Calculated properties

compound, space group, system, method, remark, result
trigonal Zr2HfN3, "P-3m1, No. 164", +1.5% axial strain in the [0001] direction, DFT (PBE), -, "density of states within about 0.2 eV of the Fermi level 0.321 states/eV per atom; energy relative to the unstrained cell 2.470 meV/atom; uniaxial stress, positive in tension 4.558 GPa"
CoPdO2 delafossite, -, -, DFT (LDA), doubtful, density of states within about 0.2 eV of the Fermi level 0.171 states/eV per atom
B33 ZrNi, Cmcm, -0.8% biaxial strain in the (001) plane, DFT (PBEsol), -, "density of states within about 0.2 eV of the Fermi level 0.715 states/eV per atom; mean Fermi velocity 3.021 10⁵ m/s; energy relative to the unstrained cell 1.180 meV/atom; mean in-plane stress, positive in tension -1.333 GPa"
tetragonal MnTiSr2O6, "P4/mmm, No. 123", pressurized to 12 GPa, DFT (r2SCAN), not the ground state; doubtful, density of states within about 0.2 eV of the Fermi level 0.040 states/eV per atom; spin polarisation near the Fermi level -23.64 %
tetragonal V2Nb2GeSi, "P4mm, No. 99", -, DFT (LDA), -, density of states within about 0.2 eV of the Fermi level 0.521 states/eV per atom
orthorhombic Sn2AgNi5, "Amm2, No. 38", -, DFT (PBEsol), -, density of states within about 0.2 eV of the Fermi level 0.618 states/eV per atom
rammelsbergite (nickel diarsenide), "Pnnm, No. 58", ε_biax = +0.8% in the (001) plane, WC, -, "density of states within about 0.2 eV of the Fermi level 0.411 states/eV per atom; energy relative to the unstrained cell 1.179 meV/atom; mean in-plane stress, positive in tension 1.339 GPa"
AgNi, P4/mmm, -1.2% uniaxial strain along [001], DFT (PBEsol), -, "density of states within about 0.2 eV of the Fermi level 1.418 states/eV per atom; mean Fermi velocity 2.590 10⁵ m/s; spin polarisation near the Fermi level -58.25 %; largest spin moment on one atom 0.299 μB; energy relative to the unstrained cell 0.441 meV/atom; uniaxial stress, positive in tension -0.784 GPa"
hexagonal Ir3NdB2, "P6/mmm, No. 191", +2.4% axial strain in the [11-20] direction, DFT (LDA), -, density of states within about 0.2 eV of the Fermi level 1.926 states/eV per atom; spin polarisation near the Fermi level 92.10 %; largest spin moment on one atom 3.281 μB
orthorhombic Si7C3, "Imm2, No. 44", -, DFT (LDA), -, density of states within about 0.2 eV of the Fermi level 0.181 states/eV per atom
orthorhombic GeSi4C4Sn, "Imm2, No. 44", ε_biax = +1% in the (001) plane, GFN1-xTB (tight binding), -, "density of states within about 0.2 eV of the Fermi level 0.186 states/eV per atom; energy relative to the unstrained cell 2.067 meV/atom; mean in-plane stress, positive in tension 2.507 GPa"
monoclinic Al5Ag, "C2/m, No. 12", -, DFT (PBE), -, density of states within about 0.2 eV of the Fermi level 0.343 states/eV per atom
rhombohedral CoCuS2, "R-3m, No. 166", -, DFT (PBEsol), -, density of states within about 0.2 eV of the Fermi level 0.609 states/eV per atom; mean Fermi velocity 2.801 10⁵ m/s
ReWS4, -, 2D form, PBE+rVV10L, -, density of states within about 0.2 eV of the Fermi level 0.456 states/eV per atom
trigonal NiCo4Rh, "P3m1, No. 156", pressurized to 2 GPa, DFT (PBE), -, density of states within about 0.2 eV of the Fermi level 1.195 states/eV per atom; spin polarisation near the Fermi level -49.36 %; largest spin moment on one atom 1.714 μB
monoclinic Mo3NbC2N2, "Pm, No. 6", ε_biax = -0.8% in the (010) plane, DFT (LDA), -, "density of states within about 0.2 eV of the Fermi level 0.248 states/eV per atom; energy relative to the unstrained cell 3.504 meV/atom; mean in-plane stress, positive in tension -6.735 GPa"
tetragonal NiCo2Fe3, "P4/mmm, No. 123", -, DFT (r2SCAN), -, density of states within about 0.2 eV of the Fermi level 0.802 states/eV per atom; spin polarisation near the Fermi level -66.28 %; largest spin moment on one atom 3.002 μB
tetragonal CuInO2 (copper indium oxide), "P4mm, No. 99", -, PBEsol+U, -, density of states within about 0.2 eV of the Fermi level 0.224 states/eV per atom; mean Fermi velocity 6.496 10⁵ m/s
Ba2NiMoSe6, Fm-3m, at 3 GPa, DFT (PBE), -, density of states within about 0.2 eV of the Fermi level 0.748 states/eV per atom
hexagonal Pb2Os3Y, "P6/mmm, No. 191", pressurized to 3 GPa, DFT (PBE), -, density of states within about 0.2 eV of the Fermi level 1.415 states/eV per atom
monoclinic Bi2In2Co3, "C2/m, No. 12", -, DFT (LDA), -, density of states within about 0.2 eV of the Fermi level 0.955 states/eV per atom; spin polarisation near the Fermi level -40.72 %; largest spin moment on one atom 1.210 μB
tetragonal ordered Ta0.5Nb0.5Rh3, "P4/mmm, No. 123", -, DFT (PBE), -, density of states within about 0.2 eV of the Fermi level 0.548 states/eV per atom
FeZnPBr, -, 2D form, DFT (PBEsol), not the ground state, density of states within about 0.2 eV of the Fermi level 0.503 states/eV per atom; spin polarisation near the Fermi level -52.89 %; largest spin moment on one atom 2.427 μB
orthorhombic InCuAsCl, "I212121, No. 24", ε_biax = +1.2% in the (001) plane, DFT (PBEsol), doubtful, density of states within about 0.2 eV of the Fermi level 0.015 states/eV per atom
orthorhombic MoHfTi2Si4, "Pmm2, No. 25", pressurized to 6 GPa, LAK, doubtful, density of states within about 0.2 eV of the Fermi level 0.494 states/eV per atom
hexagonal WNbSe4, "P-6m2, No. 187", -, DFT (LDA), -, density of states within about 0.2 eV of the Fermi level 0.485 states/eV per atom
monoclinic TaBiS2Se2, "Cm, No. 8", -3% axial strain in the [010] direction, PBE+D3(BJ), -, "density of states within about 0.2 eV of the Fermi level 0.307 states/eV per atom; energy relative to the unstrained cell 5.373 meV/atom; uniaxial stress, positive in tension -2.191 GPa"
tetragonal SbGaN2, "P-4m2, No. 115", -, DFT (PBE), -, density of states within about 0.2 eV of the Fermi level 0.358 states/eV per atom; mean Fermi velocity 3.963 10⁵ m/s
tetragonal Ni2FeGe, "P4/mmm, No. 123", -, DFT (PBEsol), not the ground state, density of states within about 0.2 eV of the Fermi level 0.743 states/eV per atom; mean Fermi velocity 2.068 10⁵ m/s; spin polarisation near the Fermi level -63.33 %; largest spin moment on one atom 2.052 μB
cubic AlMn3Pt4, "Im-3m, No. 229", at the lattice parameters of Ni4Mn3Al, optB88-vdW, -, density of states within about 0.2 eV of the Fermi level 1.030 states/eV per atom; spin polarisation near the Fermi level -39.96 %; largest spin moment on one atom 3.254 μB
tetragonal FeRuV2, "P4/mmm, No. 123", +1.6% biaxial (100) strain at constant perpendicular cell length, LAK, doubtful, density of states within about 0.2 eV of the Fermi level 1.000 states/eV per atom; spin polarisation near the Fermi level -9.47 %; largest spin moment on one atom 2.485 μB
hexagonal MoTaS2Te2, "P-6m2, No. 187", "+1.6% strain along the [0001] axis, no transverse cell relaxation", rev-vdW-DF2, -, "density of states within about 0.2 eV of the Fermi level 0.714 states/eV per atom; energy relative to the unstrained cell 0.601 meV/atom; uniaxial stress, positive in tension 0.701 GPa"